Calculated properties

According to r2SCAN on HSE06 geometries, C on O's site next to Mg on Hf's site in HfZrO4 (Pc) (polar orthorhombic phase, Hf and Zr in alternate (001) planes, charge +1, spin 1/2, on the O site with 2 Hf and 1 Zr at a mean 2.11 Å, about C1 symmetry, nucleus: Hf with 6 O at 2.10 to 2.27 Å and 1 C at 2.26 Å, 2.26 Å from the atom with the most spin) (remark: this charge is never the stable one) has a spin density integrated over the atom's Voronoi cell of 0.054 electrons.
According to HISS, a C dangling bond (backed by three C, a C on a Si site of the top layer) with As in place of the C near the interface of SiO2 on the polar faces of 4H-SiC (model 4) (depth 1.1 Å in the 4H-SiC, SiO2 on Si-face (0001), interface 1) (remark: one site in one model; not checked against measurements) has a passivation reaction energy (negative if exothermic) exchanging atoms with grey As and graphite (Fermi level at mid-gap of 4H-SiC) of -2.69 eV.
At the GGA-PBEsol level, the band of the Si-O stretch of O bonded to Ga and Si (one mode per cell) at the reacting site before the step O-H* + O-Si(SiCl3)Cl2* → (O)2Si(SiCl3)Cl* + HCl (earlier: Si2Cl6 binds at O-H and loses Cl as HCl; SiCl3 = trichlorosilyl) on amorphous InGaZnO4 with 6.9 OH/nm² (cell covering 1.2 square nanometres) (remark: not checked against measurements; one small patch, and a learned potential made the glass; rough, from few k-points) shows an IR intensity per cell summed over both in-plane directions of 470 km/mol.
At the HISS level, an O monovacancy close to the am-SiO2/beta-Ga2O3(-201) heterointerface (2-coordinated site (all Si) in amorphous SiO2, 4.2 Å away from interface 2) (remark: one site in one model; the same calculation in HSE06 missed its lab check) shows a U_eff = E(q+1) + E(q−1) − 2E(q) at q = +1 of 0.54 eV.